Calculated properties

r2SCAN+rVV10 run on (1̄11)-oriented monoclinic HfO₂ after surface hydroxylation (2.3 × 10¹⁴ terminal and 2.3 × 10¹⁴ bridging OH groups/cm²), surface Hf atom (bonded to 6 O, and to I of the adsorbate; 1.8 Å below the adsorbate-free surface's top heavy atom; one of 3 alike) beside reacted HfI4 (split into HfI3 (on Hf and O) and I (on Hf)), areal coverage of 0.76 per square nanometer (remark: other products may be lower) finished: smallest bond length d(Hf–O) = 2.03 Å, maximum bond distance r_max(Hf–O) = 2.41 Å, interatomic distance of the Hf-I bond (substrate to adsorbate) = 3.21 Å
r2SCAN+rVV10 run on non-crystalline SiO₂ carrying 4.1 OH per nm² of surface, Hf atom (in C2H6HfO2; bonded to 2 O, and to 3 O of the surface) of the adsorbed product of the step O-H* + O-Hf(OMe)3* → (O)2Hf(OMe)2* + MeOH (earlier: Hf(OMe)4 monomer binds at O-H and loses OMe as MeOH), areal coverage of 0.69 per square nanometer (remark: one small patch, and a learned potential made the glass; the surface is metastable, as it has a lower form; the product may have lower forms) finished: smallest bond length d(Hf–O) = 1.89 Å, maximum bond distance r_max(Hf–O) = 2.01 Å, d_min(Hf_ads–O_surf) = 1.95 Å, maximum Hf–O bond distance to the substrate = 2.40 Å, perpendicular height above the outermost heavy atom of the adsorbate-free substrate = 0.5 Å